Compound & Case & Functional & Remark & Hf 4f7/2 relative binding energy (substrate line set to zero) [eV] & Initial-state contribution to the Hf 4f7/2 core-level shift relative to the substrate peak [eV] & Hf 4f7/2 XPS shift due to final-state effects, measured from the substrate's own peak [eV] \\
\hline
bare monoclinic HfO2(-111) & surface Hf atom (bonded to 6 O, and to F of the adsorbate; 1.4 Å below the adsorbate-free surface's top heavy atom; one of 2 alike) beside reacted WF6 (split into F5W (on Hf and O) and F (on Hf)), coverage 0.76 per nm² & r2SCAN ΔSCF on r2SCAN+rVV10 geometries & its lab check passed, but had no case like this; other products may be lower; less sure for a transition metal in a compound & 0.14 & 0.03 & 0.11 \\